Computed values

Task: estimate the r²SCAN+rVV10//rev-vdW-DF2 result for the reaction chain-C6* → CCCCC* + C* on Ru(0001) (chain-C6: a chain of bare carbon atoms) (remark: the same calculation in rev-vdW-DF2 missed its lab check).
Answer: reaction barrier measured from the adsorbed reactant 1.16 eV

Task: estimate the rev-vdW-DF2 result for the reaction MoH2(Cp)* → MoH(Cp)* + H* on Mo(110) (remark: this method missed its lab check).
Answer: reaction barrier measured from the adsorbed reactant 0.37 eV

Task: estimate the optB88-vdW//rev-vdW-DF2 result for C4* (star) → CCC* + C* on Rh(211) (star-C4: three bare carbon atoms around a fourth) (remark: the same calculation in rev-vdW-DF2 missed its lab check).
Answer: reaction barrier measured from the adsorbed reactant 0.49 eV